First-principles data

Compound & Symmetry & System & Method & Result & experiment \\
\hline
AlB2-type tantalum diboride & P6/mmm, hexagonal & - & r2SCAN & formation enthalpy -0.68 eV per atom & formation enthalpy = -51.7 kcal/mol, or -0.747 eV/atom (298 K) \\
MgCoF4 & I4_1md, tetragonal & absolute temperature 300 K & r2SCAN+U & phonon thermal conductivity (κph) 10 W/m·K; lattice thermal conductivity without isotope scattering 10 W/m·K; phonon thermal conductivity κph in grains of size 100 nm 7.8 W/m·K; lattice thermal diffusivity (D_lat) 3.4 mm²/s; CV 3.05 MJ/(m³ K); heat-capacity-weighted anharmonic phonon linewidth as a percentage of frequency 1.7 & - \\